Calculated properties

1. gas-phase reaction Ga(Me-amd)3 + H2O → Ga(OH)(Me-amd)2 + HMe-amd, Me-amd: N,N'-dimethylacetamidinato: transition-state theory on PBE0-D3(BJ) (remark: not checked against measurements; the saddle lies below the separated products; the reactants first form a complex; the barrier from the reactants' complex may be much higher) log10 of the pseudo-first-order rate constant in s⁻¹ at 100 Pa of co-reactant and 200 °C 6.4, log10 of the pseudo-first-order rate constant in s⁻¹ at 100 Pa of co-reactant and 300 °C 5.4, log10 of the pseudo-first-order rate constant in s⁻¹ at 100 Pa of co-reactant and 400 °C 4.8
2. bare (110)-oriented tantalum surface, ordered monolayer of the phosphonic acid C6H7O3P (R-PO(OH)2 → RPO3H* + ½ H2, R = phenyl), Γ = 3.72 molecules nm⁻², 2/cell: optB88-vdW on rev-vdW-DF2 geometries (remark: not checked against measurements; a ring has leant over, and binds through its carbons) ΔE_rxn per molecule (vs uncoated surface + gas, negative if favourable) -4.09 eV
3. diamond cubic elemental silicon, pair made of substitutional Se and substitutional Pt, q = +1, S = 1/2, approximately C1 symmetry: DD-PBE0 on HSE06 geometries (remark: sensitive to the k-mesh) spin population summed over all Pt atoms 0.22 electrons, spin population summed over all Se atoms 0.02 electrons, spin population summed over all Si atoms 0.76 electrons
4. interstitial O in the HfO₂/Si(001) interface region, 0.7 Å into the Si from interface 1, the upper (001) face of Si against HfO2, bonded to 2 Hf + 1 Si at charge 0, bonded to 3 Hf at charge -2: DFT-HSE06 (remark: one site in one model; one charge is only metastable; includes a wider rearrangement of the stack; its rebonding leaves an atom further out short of a bond; the defect moves or rebonds away from this site; not converged with the cell's size; its depth differs with its charge; this method missed its lab check; includes rebonding) configuration coordinate displacement ΔQ for the 0/-1 transition 23.6 amu^½ Å
5. carbon (C) (space group Fd-3m), substitutional W, N↑ − N↓ equivalent to 0 μB at q = -2 and 1 μB at q = -3: DD-r2SCAN (remark: an unsure charge correction; such values missed their lab check) 0 K emission peak width (FWHM) for capture of a VBM hole by the -3 charge state 0.11 eV
6. orthorhombic Hf0.5Zr0.5O2(100) on amorphous Al2O3, interstitial O (charge 0; 4.1 Å into the amorphous Al2O3 from the interface; nearest its centre are O at 0.0 Å, O at 1.4 Å and Al at 1.8 Å) in a stack: PBEsol on HSE06 geometries (remark: atoms' shifts narrowly missed their lab check; one small model of the interface; the alloy is an ordered stand-in; a lower structure may be missing) defect-induced initial-state O 1s binding-energy shift for one atom 3.1 Å from the defect center (lower-valued of 2 site types at that distance) -0.05 eV, defect-induced initial-state O 1s binding-energy shift for one atom 3.1 Å from the defect center (higher-valued of 2 site types at that distance) 0.30 eV, Al 2p ΔBE due to the defect (initial state, single atom, r = 3.1 Å from the defect centre) 0.17 eV, Al 2p ΔBE due to the defect (initial state, single atom, r = 3.2 Å from the defect centre) 0.11 eV
7. hydroxylated monoclinic HfO2(-111), with 2.3 terminal OH and 2.3 bridging OH per nm², band of the bend of CH bonded to two C and Hf (the 5th highest in wavenumber of 6 such; 4 modes per cell) at the reacting site after the step O-H* + HfCp2Cl2 → O-Hf(C5H5)2Cl* + HCl, 1.3 nm² cell: DFT-PBEsol (remark: such values missed their lab check in r2SCAN+rVV10; the product may have lower forms) harmonic freq. (intensity-weighted avg.) 912 cm-1
8. reaction cyclo[CH(Si)CHCHCHCH]* → (Cp)* + Si* on Si-terminated HfSi(210) (axes b < c < a): harmonic transition-state theory on rev-vdW-DF2 (remark: this method missed its lab check on barriers; the barrier may be too low, as DFT didn't follow the whole path) decadic logarithm of the forward rate coefficient in s⁻¹ at 200 °C 10.6, decadic logarithm of the forward rate coefficient in s⁻¹ at 300 °C 11.0, decadic logarithm of the forward rate coefficient in s⁻¹ at 400 °C 11.4, log10 of the backward rate constant in site⁻¹ s⁻¹ at 300 °C and unit coverages 3.5
9. the reactant complex of the gas-phase ligand exchange Ni(tmeda)Cl2 + Al(C2H5)3 → Ni(tmeda)(C2H5)Cl + Al(C2H5)2Cl, triplet; tmeda: tetramethylethylenediamine: ωB97X-D3(BJ) fragment spin population of reactant 1 1.90
10. first intermediate in the aqueous cleavage of the Si-O bond of Si(OSiH3)3-OH (a cluster model of SiO2) by water (helped by F⁻), 3 further explicit waters, etchant at 1 mol/L, associative path; at this point: adduct: B3LYP-D4/C-PCM internuclear distance of the scissile Si–O bond to the leaving group 1.684 Å
11. W (space group Im-3m), Si on W's site at the ⟨100⟩ edge dislocation, Burgers vector ⟨100⟩, line along ⟨011⟩, glide plane (011), one defect per 8.9 Å of line: RPBE on PBEsol geometries (remark: the same calculation in r2SCAN missed its lab check) E_b to the dislocation, positive if attractive 2.32 eV
12. gaseous InMeEt, name: ethyl(methyl)indium: binary-encounter-Bethe (BEB) theory on Hartree-Fock orbitals with an ωB97M-V threshold (remark: this method missed its lab check) total electron-impact ionization cross section at the peak 13.3 Å²
13. W(110)–amorphous SiO₂–W(110) junction with O added at an areal density of 1.8 nm⁻², Si atom (bonded to 3 O at 1.65 to 1.70 Å and 2 W at 2.61 to 3.08 Å; 1.1 Å from the defect's centre; 2.4 Å into the amorphous SiO2 from the electrode's outer plane) at an O vacancy (1.7 Å into the amorphous SiO2 from the electrode's outer plane) in a stack: DFT-r2SCAN (remark: one small model of the interface; the stack has a lower, rebuilt form) Si Bader charge (ground state) 2.17 e, increase in electron population on the core-hole atom from states within about 1 eV of the Fermi energy 0.03
14. bare GaAs(110), N atom (bonded to 2 C and Zr; one of 2 alike) of intact adsorbed Zr(NMe2)4, coverage 0.74 per nm²: HSE06 ΔSCF on r2SCAN+rVV10 geometries (remark: not checked against measurements) ΔBE(N 1s) relative to N bound to 2 C and Zr in Zr(NMe2)4(g) 0.32 eV
15. B diffusion along the (11-21)[1-100] symmetric tilt grain boundary in hcp Ru: DFT-r2SCAN (remark: this method missed its lab check) energy penalty for substitutional occupancy by B relative to its most stable state there 0.29 eV, energy penalty for interstitial occupancy by B relative to its most stable state there 0.00 eV
16. additional S atom in a-Ta₄N₅, in one cell, at the most stable site, with nearby atoms Ta 2.45, Ta 2.47, Ta 2.53, Ta 2.54, Ta 2.62, N 2.77 Å away: DFT-r2SCAN (remark: a most stable site has a host atom moved to another place, and a lower one may have been missed; a learned potential made the glass) q_Bader(S) -1.15 e, rough estimate of the partial volume of sulfur 10.0 Å³, displacement of the most displaced host atom (N) 3.51 Å